Simulation summary

At the r2SCAN ΔSCF level, a Zn atom (neighbours O at 1.95, 1.96 and 2.02 Å; H at 1.62 Å; nearest metal Zn at 2.65 Å; 1.62 Å from the defect) at an O vacancy holding one H (charge -1; as H on metal; the missing O was bonded to 3 Zn; nearest metals Zn at 1.7 Å, Zn at 1.7 Å, Zn at 2.8 Å, Zn at 3.1 Å and In at 3.1 Å) in amorphous In-Zn oxide (In:Zn = 1:2) (remark: not checked against measurements; a learned potential made the glass; it may ionize in a larger cell; metals trap two of the electrons, and in HSE06 such forms are almost never as stable as charge +1; includes a lasting rearrangement of the glass; without the cell's charged background, about 0.2 eV higher per unit of positive charge) shows a Zn 2p chemical shift in binding energy, referenced to the average of all Zn sites in the defect-free film of 0.21 eV.
According to HSE06 ΔSCF on r2SCAN geometries, a Zn atom (neighbours O at 1.97, 2.03 and 2.05 Å; H at 1.62 Å; nearest metal Zn at 2.77 Å; 1.62 Å from the defect) at an O vacancy with one H 2.2 Å away (charge -1; as H on metal; the missing O was bonded to 2 Ga and 1 Zn; the metals nearest to the vacant site are Ga at 1.6 Å, Ga at 1.6 Å, Zn at 2.1 Å, Ga at 3.2 Å and Zn at 3.4 Å) in amorphous InGaZnO4 quenched at 3 K/ps (remark: not checked against measurements; a learned potential made the glass; metals trap two of the electrons, and in HSE06 such forms are almost never as stable as charge +1; without the cell's charged background, about 0.2 eV higher per unit of positive charge) has a Zn 2p chemical shift in binding energy, referenced to the average of all Zn sites in the defect-free film of 0.14 eV.
According to LAK ΔSCF on r2SCAN geometries, a Zn atom (with a share of the trapped electrons; neighbours O at 1.90, 1.97 and 2.20 Å; nearest metal Zn at 2.37 Å; 2.38 Å from the defect) at interstitial H (charge -1; as a hydroxyl; nearest metals Zn at 2.4 Å, Zn at 2.4 Å, Ga at 2.5 Å, Zn at 2.9 Å and Zn at 3.1 Å) in Ga-Zn-O in the amorphous phase (Ga:Zn at. ratio 1:2) (remark: not checked against measurements; a learned potential made the glass; metals trap two of the electrons, and in HSE06 such forms are almost never as stable as charge +1; includes a lasting rearrangement of the glass; without the cell's charged background, about 0.2 eV higher per unit of positive charge) has a Zn 2p chemical shift in binding energy, referenced to the average of all Zn sites in the defect-free film of -0.16 eV.
According to LAK ΔSCF on r2SCAN geometries, a Zn atom (with a share of the trapped electrons; neighbours O at 1.97, 1.99 and 2.05 Å; nearest metal Ga at 2.34 Å; 2.59 Å from the defect) at interstitial H (charge -1; as a hydroxyl; nearest metals Zn at 2.5 Å, Zn at 2.6 Å, Zn at 3.0 Å, Ga at 3.0 Å and Zn at 3.2 Å) in amorphous Ga-Zn oxide (Ga:Zn = 1:1) (remark: not checked against measurements; a learned potential made the glass; metals trap two of the electrons; without the cell's charged background, about 0.2 eV higher per unit of positive charge) has a Zn 2p chemical shift in binding energy, referenced to the average of all Zn sites in the defect-free film of -0.12 eV.